DFT results

With LDA, we obtain for B20 MnSi a density of states within about 0.2 eV of the Fermi level of 0.910 states/eV per atom, a spin polarisation near the Fermi level of -11.92 % and a largest spin moment on one atom of 0.681 μB. Experiment gives MnSi (P213) an ordered moment of 0.4 μB (cubic B20, for Mn, helimagnetic ordered state).